Calculated properties

Q: What does r2SCAN with HSE06 band edges give for a film of Rh₂Ge on O-terminated diamond(110) (remark: this method failed its lab check)?
A: The n-SBH is 3.19 eV and the p-SBH is 2.10 eV.

Task: estimate the r2SCAN+rVV10 result for a Ni(001)/BaWO₄(001) stack (remark: this method failed a lab check: a work of adhesion's change between two substrates).
Answer: W_sep 0.99 J/m2, adhesion work (no more than twice the surface energy of the metal) 0.99 J/m2 and contact angle (CA) 131 °

Task: estimate the r2SCAN+rVV10 with HSE06 band edges result for orthorhombic FeAl₃Si₂(001)/cubic BaO(100) (remark: this method failed a lab check: a barrier's change between two metals on one substrate).
Answer: n-SBH 0.83 eV and p-SBH 2.40 eV

Task: estimate the DFT (r2SCAN) result for a film of LaH₂ on 4H-SiC(0001).
Answer: interface energy E_int 1.43 J/m2

Q: What does DFT (r2SCAN) give for the TiZr/Al₂O₃ interface (remark: a learned potential made the glass; this method failed a lab check: effective work function on HfO₂)?
A: The metal gate effective work function is 3.714 eV.

Task: estimate the r2SCAN+rVV10 result for ML ZrS₂ contacted by ZrSiS.
Answer: W_ad (unrelaxed) 0.285 J/m2, equilibrium interlayer distance d_eq 3.155 Å, contact work function 4.874 eV and E_vac(with sheet) − E_vac(without sheet) 0.449 eV

Q: What does r2SCAN+rVV10 give for tetragonal V₈N(100)/cubic Gd₂O₃(110) (remark: this method failed a lab check: work of separation)?
A: The W_sep is 1.99 J/m2.

Task: estimate the r2SCAN+rVV10 result for L12 NbIr₃(111)/tetragonal ZnF₂(101).
Answer: shortest distance across the interface 2.06 Å and interface dipole potential step ΔV -0.70 eV

Q: What does DFT (r2SCAN) give for the crystalline Ir₃Cr/HfO₂ interface (remark: a learned potential made the glass; this method failed its lab check)?
A: The metal gate effective work function is 4.765 eV.

Task: estimate the r2SCAN+rVV10 result for P63mc CdSe(11-20) on I4/mmm CsAuCl3(001).
Answer: W_sep 0.25 J/m2, shortest distance across the interface 2.78 Å and interface dipole potential step ΔV 1.06 eV

Task: estimate the r2SCAN+rVV10 result for a Cu(001)/CaO(001) stack.
Answer: interlayer distance at the interface 2.50 Å

Q: What does DFT (r2SCAN) give for a film of TiAl₂ on InAlAs₂(110)?
A: The interface energy E_int is 0.78 J/m2.

Task: estimate the r2SCAN+rVV10 result for zircon-type HfSiO₄(110)/hexagonal Ti(101̄0) (remark: this method missed its lab check).
Answer: bulk static ε_zz of the film material (z along the film normal) 11.4 and bulk ε_∞ of the film material along the surface normal 3.66

Q: What does hybrid DFT (HSE06) give for germanium impurity on the Si site at an abrupt Si(111)/SiO₂ interface (at a coverage of 1.95 × 10¹⁴ atoms cm⁻²) (remark: an idealized interface; this method failed its lab check)?
A: The energy change on moving the impurity from bulk silicon to the interface is -0.08 eV and the electron potential energy step due to the dopant, SiO₂ side minus Si side is -0.03 eV.

Q: What does r2SCAN+rVV10 with HSE06 band edges give for ML arsenene contacted by Cd(101̄0) (remark: this method failed a lab check: a barrier's change between two contacts, against spectra)?
A: The n-SBH is 0.618 eV and the p-SBH is 1.487 eV.

Q: What does r2SCAN+rVV10 with HSE06 band edges give for a sillenite Bi₁₂SiO₂₀(110)/cubic Si(111) heterostructure?
A: The ΔE_v (Bi₁₂SiO₂₀ relative to Si) is -1.81 eV.

Q: What does r2SCAN+rVV10 give for SiO₂(101) (P4₁2₁2)/hexagonal WSe₂(0001)?
A: The W_sep is 0.34 J/m2, the shortest distance across the interface is 2.66 Å and the interface dipole potential step ΔV is 2.05 eV.

Task: estimate the r2SCAN+rVV10 with HSE06 band edges result for a hexagonal AlN(112̄0)/rhombohedral IrF₃(011̄2) heterostructure.
Answer: ΔE_v (AlN relative to IrF₃) 0.04 eV and ΔE_c (AlN relative to IrF₃) 2.45 eV

Task: estimate the r2SCAN+rVV10 with HSE06 band edges result for a cubic CrN(100)/cubic SiGe(110) heterostructure.
Answer: ΔE_v (CrN relative to SiGe) -0.79 eV and ΔE_c (CrN relative to SiGe) -0.18 eV

Task: estimate the r2SCAN+rVV10 result for tetragonal FePt(100)/monoclinic LaTaO₄(001) (remark: this method failed a lab check: work of separation).
Answer: W_sep 1.22 J/m2

Q: What does r2SCAN+rVV10 give for tetragonal KN₃(001)/tetragonal Sr₂TiO₄(001)?
A: The W_sep is 0.42 J/m2, the shortest distance across the interface is 2.71 Å and the interface dipole potential step ΔV is 0.83 eV.

Task: estimate the r2SCAN+rVV10 result for tetragonal BaSrTi₂O₆(110) [perovskite (100)]/orthorhombic BaCO₃(101).
Answer: W_sep 0.92 J/m2 and shortest distance across the interface 2.05 Å

Task: estimate the r2SCAN+rVV10 result for monoclinic La₂Si₂O₇(001)/tetragonal TiAl(001) (remark: an idealized interface; this method failed its lab check).
Answer: static (relaxed-ion) inverse interfacial capacitance -0.2 m²/F and added EOT (electronic + ionic response) -0.1 Å

Q: What does DFT (r2SCAN) give for Ga substituting for Ge at the NiGe(101)/Ge(111) interface (at a coverage of 0.9 × 10¹⁴ atoms cm⁻²) (remark: an idealized interface; this method failed its lab check)?
A: The energy change on moving the impurity from bulk germanium to the interface is -0.60 eV and the bulk-to-interface segregation energy ΔE_seg (NiGe bulk reference) is -0.30 eV.